Calculated properties

compound, symmetry, method, result
Sc6InGa, P4/mmm, r2SCAN meta-GGA, field gradient Vzz (In) 0.60 ×10²¹ V/m²; field gradient's asymmetry (In) 0.00; quadrupole coupling size (In) 11.2 MHz; highest NQR line (In) 1.87 MHz; field gradient Vzz (Ga) -0.48 ×10²¹ V/m²; field gradient's asymmetry (Ga) 0.00
Ag₃Al₄Ba₂Zn, "P4̄m2, #115", r2SCAN meta-GGA, unscreened plasma energy of free electrons 4.47 eV; least unscreened plasma energy over polarisations 3.74 eV; lowest plasmon 10.30 eV; plasmonic quality −ε1/ε2 at 633 nm 0.66; sunlight absorbed by an opaque piece 34 %; daylight through a 10 nm film 32 %
GaPtYZn₂, "Imm2, #44", r2SCAN meta-GGA, plasma frequency 5.97 eV; rms Fermi velocity 7.28 ×10⁵ m/s; resistivity times mean free path 10.4 ×10⁻¹⁶ Ω m²; lowest plasma frequency 5.32 eV; highest plasma frequency 6.56 eV; resistivity times mean free path along best axis 8.71 ×10⁻¹⁶ Ω m²
Ac₂NpTe₆Tl₃, "C2/m, #12", r2SCAN+rVV10, energy of formation -1.2 eV per atom
Ta₂WZn, "P4/mmm, #123", r2SCAN meta-GGA, field gradient Vzz (Ta) -2.83 ×10²¹ V/m²; field gradient's asymmetry (Ta) 0.00; quadrupole coupling size (Ta) 217 MHz; highest NQR line (Ta) 46.4 MHz; field gradient Vzz (W) 8.33 ×10²¹ V/m²; field gradient's asymmetry (W) 0.00
ZnInF4, P1, HSE06 hybrid DFT, computed least direct gap 4.00 eV; computed band gap with spin-orbit coupling 3.71 eV
CsRbSiTeS2, C2/m, r2SCAN+rVV10, hole mass (along b) 0.81 m_e; hole mass (at 16° from the normal to the ab plane) 1.1 m_e; hole mass (at 16° from a) 2.3 m_e
In₂Ir₅Sn₅, "I4mm, #107", r2SCAN meta-GGA, absorption of a small sphere in water (400 to 700 nm) 12 μm²/μm³; absorption of a small sphere in water (700 to 1350 nm) 6.1 μm²/μm³
N₆NbSc₂Zr₃, "C2/m, #12", r2SCAN meta-GGA, "electrons per atom (filled shells, N 2p) 4.2; band centre from the Fermi level (filled shells, N 2p) -5.02 eV"
Ti6FeNi, I4/mmm, r2SCAN meta-GGA, computed band gap 0.0 eV
RbS₂V, "C2/c, #15", r2SCAN+rVV10, computed band gap 0.6 eV
BaI₄La, "C2/c, #15", r2SCAN+rVV10, "electrons per atom (filled shells, Ba 5p) 6.0; band centre from the Fermi level (filled shells, Ba 5p) -15.97 eV; electrons per atom (filled shells, La 5d) 2.1; electrons per atom (filled shells, La 4f) 0.2; band centre from the Fermi level (filled shells, La 4f) -2.73 eV; electrons per atom (filled shells, I 5p) 5.5"